Simulation summary

## Zr$_{2}$Sn (Pnma)
r2SCAN results
elastic constant C$_{11}$: 174 GPa
elastic constant C$_{12}$: 101 GPa
elastic constant C$_{13}$: 49.9 GPa
elastic constant C$_{22}$: 174 GPa
elastic constant C$_{23}$: 78.1 GPa
elastic constant C$_{33}$: 200 GPa

## LuNbO4 (P2/c)
r2SCAN results
elastic constant C$_{11}$: 349 GPa
elastic constant C$_{12}$: 97.8 GPa
elastic constant C$_{13}$: 128 GPa
elastic constant C$_{22}$: 207 GPa
elastic constant C$_{23}$: 116 GPa
elastic constant C$_{33}$: 315 GPa

## C6H4CuN4O2 (P21/c)
r2SCAN+rVV10 results
elastic constant C$_{46}$: 5.0 GPa

## C$_{5}$H$_{8}$BrCuF$_{2}$NO$_{2}$ (P2$_{1}$/m)
r2SCAN+rVV10 results
elastic constant C$_{46}$: 0.3 GPa

## potassium strontium vanadate (KSrVO$_{4}$) (Pnma)
r2SCAN results
remark: elastically unstable
elastic constant C$_{44}$: -23.2 GPa
elastic constant C$_{55}$: 34.4 GPa
elastic constant C$_{66}$: 29.8 GPa

## Li3TiF6 (C2/c)
r2SCAN+U results
elastic constant C$_{44}$: 39.6 GPa
elastic constant C$_{55}$: 23.5 GPa
elastic constant C$_{66}$: 26.2 GPa
elastic constant C$_{15}$: -5.3 GPa
elastic constant C$_{25}$: -0.1 GPa
elastic constant C$_{35}$: -4.1 GPa

## Sc$_{5}$ZrZn$_{6}$ (Cmmm)
r2SCAN results
elastic constant C$_{44}$: 73.8 GPa
elastic constant C$_{55}$: 75.7 GPa
elastic constant C$_{66}$: 20.9 GPa

## CaY$_{5}$Al$_{3}$ (P6$_{3}$/mcm)
r2SCAN results
elastic constant C$_{11}$: 104 GPa
elastic constant C$_{12}$: 44.3 GPa
elastic constant C$_{13}$: 21.4 GPa
elastic constant C$_{33}$: 97.3 GPa
elastic constant C$_{44}$: 40.0 GPa

## Zr$_{2}$FeGe (P2$_{1}$/m)
r2SCAN results
elastic constant C$_{11}$: 233 GPa
elastic constant C$_{12}$: 75.3 GPa
elastic constant C$_{13}$: 71.6 GPa
elastic constant C$_{22}$: 184 GPa
elastic constant C$_{23}$: 133 GPa
elastic constant C$_{33}$: 163 GPa

## MgZnS2 (Pna21)
r2SCAN results
elastic constant C$_{11}$: 105 GPa
elastic constant C$_{12}$: 55.0 GPa
elastic constant C$_{13}$: 44.0 GPa
elastic constant C$_{22}$: 104 GPa
elastic constant C$_{23}$: 45.9 GPa
elastic constant C$_{33}$: 115 GPa

## Tl$_{3}$WF$_{7}$ (R3m)
r2SCAN+U results
elastic constant C$_{11}$: 51.6 GPa
elastic constant C$_{12}$: 25.5 GPa
elastic constant C$_{13}$: 18.4 GPa
elastic constant C$_{33}$: 60.2 GPa
elastic constant C$_{44}$: 4.0 GPa
elastic constant C$_{14}$: 2.6 GPa

## Sr$_{2}$Pt$_{3}$O$_{9}$ (I23)
r2SCAN results
elastic constant C$_{11}$: 163 GPa
elastic constant C$_{12}$: 26.0 GPa
elastic constant C$_{44}$: 31.3 GPa

## CaAu$_{6}$Zn$_{6}$ (Immm)
r2SCAN results
elastic constant C$_{44}$: 27.0 GPa
elastic constant C$_{55}$: 13.6 GPa
elastic constant C$_{66}$: 16.6 GPa

## CaVF5 (C2/c)
r2SCAN+U results
elastic constant C$_{11}$: 186 GPa
elastic constant C$_{12}$: 22.7 GPa
elastic constant C$_{13}$: 61.2 GPa
elastic constant C$_{22}$: 151 GPa
elastic constant C$_{23}$: 54.5 GPa
elastic constant C$_{33}$: 121 GPa

## Sc$_{3}$Re$_{2}$Si$_{4}$ (C2/c)
r2SCAN results
elastic constant C$_{11}$: 269 GPa
elastic constant C$_{12}$: 81.2 GPa
elastic constant C$_{13}$: 109 GPa
elastic constant C$_{22}$: 252 GPa
elastic constant C$_{23}$: 88.0 GPa
elastic constant C$_{33}$: 302 GPa

## RhTi$_{3}$S$_{6}$ (R$\bar{3}$)
r2SCAN results
elastic constant C$_{15}$: 3.9 GPa

## CaAu$_{2}$In$_{2}$ (P2$_{1}$/m)
r2SCAN results
elastic constant C$_{44}$: 23.1 GPa
elastic constant C$_{55}$: 14.3 GPa
elastic constant C$_{66}$: 23.9 GPa
elastic constant C$_{15}$: 1.4 GPa
elastic constant C$_{25}$: 0.5 GPa
elastic constant C$_{35}$: -4.4 GPa

## brannerite-type copper metavanadate (C2/m)
r2SCAN results
remark: elastically unstable
elastic constant C$_{44}$: -44.7 GPa
elastic constant C$_{55}$: 58.7 GPa
elastic constant C$_{66}$: 19.2 GPa
elastic constant C$_{15}$: -27.2 GPa
elastic constant C$_{25}$: -54.1 GPa
elastic constant C$_{35}$: -62.2 GPa

## CuTcO$_{4}$ (Cmcm)
r2SCAN results
elastic constant C$_{11}$: 119 GPa
elastic constant C$_{12}$: 41.0 GPa
elastic constant C$_{13}$: 29.1 GPa
elastic constant C$_{22}$: 81.3 GPa
elastic constant C$_{23}$: 21.1 GPa
elastic constant C$_{33}$: 46.7 GPa

## chalcopyrite silver indium telluride
r2SCAN+rVV10 results
elastic constant C$_{11}$: 55.6 GPa
elastic constant C$_{12}$: 38.8 GPa
elastic constant C$_{13}$: 39.4 GPa
elastic constant C$_{33}$: 54.8 GPa
elastic constant C$_{44}$: 19.3 GPa
elastic constant C$_{66}$: 19.4 GPa

## Sc6RhAl5 (Cmmm)
r2SCAN results
elastic constant C$_{44}$: 74.3 GPa
elastic constant C$_{55}$: 80.1 GPa
elastic constant C$_{66}$: 14.6 GPa

## CsBS$_{3}$O$_{11}$ (P2$_{1}$/c)
r2SCAN results
elastic constant C$_{44}$: 7.9 GPa
elastic constant C$_{55}$: 10.2 GPa
elastic constant C$_{66}$: 7.6 GPa
elastic constant C$_{15}$: -2.0 GPa
elastic constant C$_{25}$: 0.6 GPa
elastic constant C$_{35}$: -1.9 GPa

## MgAg$_{14}$Sn (P4/mmm)
r2SCAN results
elastic constant C$_{11}$: 143 GPa
elastic constant C$_{12}$: 60.3 GPa
elastic constant C$_{13}$: 85.9 GPa
elastic constant C$_{33}$: 116 GPa
elastic constant C$_{44}$: 43.3 GPa
elastic constant C$_{66}$: 13.6 GPa

## Ag$_{2}$IF·H$_{2}$O (P2$_{1}$)
r2SCAN+rVV10 results
elastic constant C$_{44}$: 8.1 GPa
elastic constant C$_{55}$: 13.3 GPa
elastic constant C$_{66}$: 11.3 GPa
elastic constant C$_{15}$: -3.7 GPa
elastic constant C$_{25}$: 1.3 GPa
elastic constant C$_{35}$: -6.7 GPa